Computed values

We ran DFT-r2SCAN on the (100) surface of CaPdAuAg (space group I-4m2) (8.3 Å film) and found that its surface energy is 0.9 J/m2.